## In3AlAs4 in P-43m, interstitial H, an ordered alloy, in the growth that favours it most, with chemical potentials relative to the elements of -0.71 eV for H
r²SCAN+rVV10 with HSE06 band edges results
remark: a lower state may be missing; not checked against measurements
formation energy with Fermi level at valence band top (charge +1): 1.12 eV
formation energy with Fermi level at valence band top (charge -1): 2.78 eV
formation energy with Fermi level in mid gap: 1.63 eV

## amorphous Ga-Zn-O with Ga:Zn = 5:1, O atom (bonded to 3 Ga and 1 Zn; 3.27 Å from the defect) at interstitial H (charge -1; as H on metal; nearest metals Ga at 1.6 Å, Ga at 2.4 Å, Ga at 2.9 Å, Ga at 3.0 Å and Zn at 3.1 Å)
LAK on r²SCAN geometries results
remark: such values missed their lab check; a learned potential made the glass; usually not the lowest form at this charge
quadrupole coupling C_Q of ¹⁷O: 1.46 MHz

## bixbyite Y2O3, point defect As_Y, on the 8a site with 6 O neighbours at a mean 2.28 Å
G0W0 from r²SCAN + r²SCAN relaxation energies results
remark: the host's gap may be too narrow; not converged with the cell's size; not checked against measurements
transition level above valence band (+2/0): 2.73 eV
transition level above valence band (0/-2): 4.76 eV

## pristine (111) facet of Cu, ordered monolayer of the carboxylic acid C12H25NO2 (R-COOH → RCOO* + ½ H2, R = 11-aminoundecyl)
optB88-vdW on rev-vdW-DF2 geometries results
remark: this kind of calculation missed its lab check
packing density with the lowest energy per molecule (out of 3.64, 4.55 and 5.21): 4.55 molecules/nm²

## dissociative attachment process e + BCl3(PH3) → Cl + BCl2(PH3)⁻ in the gas phase
r²SCAN-D4//ωB97X-D3(BJ) results
remark: not checked against measurements
thermochemical threshold energy at 0 K: 3.35 eV

## polar orthorhombic (Pca21) HfO2 with Ce on 6.25% of the cation sites, (001) film at -3% biaxial strain, one quasi-random Hf30Ce2O64 cell, single domain, axis 1 the long one and 3 along the polarization as counted from fluorite
r2SCAN results
remark: not checked against measurements
elastic constant C44: 100 GPa
elastic constant C55: 105 GPa
elastic constant C66: 156 GPa

## gas-phase reaction Ir(MeCp)(chd) + H2 → IrH(chd) + MeCpH, chd: 1,3-cyclohexadiene
transition-state theory on ωB97M(2)//PBE0-D3(BJ) results
remark: not checked against measurements; the saddle lies below the separated products; oxidative addition wasn't searched
log10 of the rate per molecule in s⁻¹ under 100 Pa of the co-reactant (200 °C): -19.8
log10 of the rate per molecule in s⁻¹ under 100 Pa of the co-reactant (300 °C): -14.5
log10 of the rate per molecule in s⁻¹ under 100 Pa of the co-reactant (400 °C): -10.8

## bare Ge(100) slab with p(2×2) dimer buckling, Mo atom (bonded to 2 O and 2 Cl, and to Ge of the surface) of intact adsorbed MoO2Cl2, coverage 0.78 per nm²
r²SCAN ΔSCF on r²SCAN+rVV10 geometries results
remark: not checked against measurements; less sure, as electrons probably drifted into a level that the hole pulls down; less sure for a transition metal in a compound
core-level Mo 3d5/2 binding-energy shift (relative to Mo bonded to 2 O and 2 Cl in gaseous MoO2Cl2): -4.22 eV
final-state (screening) part of the Mo 3d5/2 shift (relative to Mo bonded to 2 O and 2 Cl in gaseous MoO2Cl2): -3.51 eV

## decomposition of adsorbed CCCHCO to adsorbed CHCO and adsorbed C2 on the Mo(110) surface
RPBE//rev-vdW-DF2 results
remark: not checked against measurements
reaction energy (each species adsorbed separately): -0.71 eV

## GaN:Sc (41.7 cat%), layered hexagonal structure with the layers fixed flat, clamped to the wurtzite phase's (0001) plane at 0% biaxial strain, one quasi-random Ga28Sc20N48 cell
LDA results
remark: the same calculation in HSE06 missed its lab check
computed band gap (counting any defect levels): 1.75 eV

## [Ge(HO2)(OH)3(H2O)](aq), trigonal bipyramidal, singlet, ligand bound by 1 O, protonated at O; ligand, in any protonation state: peroxide
ωB97M-V/SMD//B3LYP-D4 with 12 explicit outer waters results
total intrinsic atomic orbital charge on the outer waters: 0.14 e

## anatase TiO2 with 4 Te for Ti in 8 formula units, one quasi-random cell, stress-free, space group P1
r²SCAN+rVV10 results
remark: not checked against measurements; the anatase cell is partly reconstructed; functionals give different forms of the anatase cell
mean bond length of Te: 1.930 Å
effective coordination number of Te: 3.3
mean bond length of Ti: 1.916 Å
effective coordination number of Ti: 5.1